Simulation summary

Within rev-vdW-DF2, the (110) face of PdCuZnAl (space group No. 99) (12.9 Å thick layer) (remark: doubtful) is found to have a density of states within about 0.2 eV of the Fermi energy of 0.311 states/eV per atom.

Within r2SCAN, Sr₂Te₃Se (space group No. 1) is found to have an excess enthalpy over a mechanical mixture of C2/c SrSe₂ and C2/c SrTe₂ of 22.86 meV/atom.

The (10-10) surface of In2GaAs2Sb (space group P-3m1) (6.8 Å film) was studied in HSE06 (remark: doubtful: it includes the strain energy of another functional's geometry), where its surface energy γ equals 0.39 J m⁻².

A B atom occupying a C lattice site (next to 6 Zr) in ZrTaCSn (space group No. 164) (substituted fraction x = 1/8) was studied in MACE-MPA-0 (machine-learned potential), where its ΔE_sub equals 0.97 eV.

The (100) surface of GaAlSb2 (space group Pmn21) (13.0 Å film) was studied in PET-OMat-S (machine-learned potential), where its surface energy γ equals 0.44 J m⁻².

Within vdW-DF-cx, CoNi₂Au₆Ga₆ (space group No. 146) (remark: doubtful: it includes the strain energy of another functional's geometry) is found to have an excess enthalpy over a mechanical mixture of P3m1 CoAu₂Ga₂ and P3m1 NiAu₂Ga₂ of 0.870 meV/atom.

Within LDA, a Li atom occupying a Cu lattice site (site 3 of 4) in Mg₃Cu₈Zn (space group No. 8) (substituted fraction x = 1/24) (remark: doubtful: it includes the strain energy of another functional's geometry) is found to have a ΔE_sub of 0.24 eV.

Within r2SCAN, the (112̄0) face of CdHg₂ZnS₄ (space group No. 156) (10.1 Å thick layer) is found to have a theoretical band-gap energy of 1.45 eV.